## Cu3SrO4 in Pm-3n, Sb-for-Cu substitution (SbCu), 1 in 12
DFT (PBEsol) results
near-Fermi-level density of states (DOS, window half-width ≈ 0.4 eV): 0.418 states/eV per atom

## Ni9Nb4Ti2 in Cm
r2SCAN meta-GGA results
near-Fermi-level density of states (DOS, window half-width ≈ 0.4 eV): 0.902 states/eV per atom
formation energy referenced to the C2/m phases of Ti2Ni3 and Nb2Ni3: 1.525 meV atom⁻¹